Simulation summary

r2SCAN+rVV10 gives the reaction N-H* + Hf(OtBu)4 → N-Hf(OtBu)3* + tBuOH (first ligand exchange) on (0001) surface of β-Si3N4 covered by 6.0 NH2 and 6.0 NH per nm² (1.50 nm² cell) a TS distance between the H and O atoms that become bonded of 1.19 Å, a TS distance between the Hf and N atoms that become bonded of 2.26 Å, a d(N–H) at the TS (bond cleaved) of 1.35 Å, a d(Hf–O) at the TS (bond cleaved) of 2.26 Å and a lower bound on the imaginary frequency of the transition state of 1065 cm⁻¹.
DFT (PBEsol) predicts that HfO2 in the P21/c phase with Ce/(total cations) = 12.5% and the dopants filling adjacent cation sheets one at a time perpendicular to the polar cell's a axis (stress-free, Hf28Ce4O64 cell) (remark: not checked against measurements) has an energy relative to the polar o-phase (Pca2_1) of -40.6 meV per formula unit.
DFT (r2SCAN) predicts that B-doped wurtzite GaN with B on 20.8% of cation sites (stress-free, one quasi-random Ga38B10N48 cell) (remark: not checked against measurements) has a unit-cell parameter a of 3.046 Å and a lattice parameter c of 5.039 Å.
rev-vdW-DF2 gives F-doped stepped Ir(211) (one dopant atom on the Ir site 2.2 Å below the surface) (remark: this method missed its lab check on pure metals) an incorporation energy of F in place of Ir (F supplied by gaseous HF minus ½ H2, displaced atom going to crystalline Ir) of 3.71 eV and a segregation energy E_seg with respect to the same type of site at a depth of 4.6 Å (negative if this site is favoured) of -0.68 eV.